Computed values

We ran r²SCAN on Ba2C2Cl (C2/c) (remark: doubtful: the average over energy may be far from the value at the Fermi level itself, and can even change the other way) and found that its density of states within about 0.4 eV of the Fermi energy is 0.362 states/eV per atom. We ran r2SCAN+SOC on Ag(Mg) in CuGaMg4 (I422) (site fraction 1/16) and found that its density of states within about 0.4 eV of the Fermi energy is 0.339 states/eV per atom.